With PBE, we obtain for a neutral missing N atom (v_N) (next to 2 Ge and 1 Sn) in ordered Sn₁.₅Ge₁.₅N₄ in R3, #146 (28-atom supercell, referenced to the pure elements) an E_f of 1.07 eV.

Calculations on a neutral As-on-W antisite defect (As_W) (6-fold site) in W₂As₃ in C2/m, #12 (30-site supercell, μ_As at the As-rich limit) with MACE-MPA-0 (machine-learned potential) yield an E_f of 1.89 eV.

Calculations on a neutral missing Si atom (v_Si) in CdSiH₆ in R3̄, #148 (32-atom supercell, referenced to the pure elements) with PET-OMAD-S (machine-learned potential) (remark: doubtful: it relaxed to a cell whose proportions differ from the given one's by over 8%) yield an E_f of 5.83 eV.

Calculations on a neutral Sn vacancy in rock-salt SnAs in Fm-3m (32-atom cell, As-rich) with PBE+D3(BJ) yield an E_f of 1.66 eV.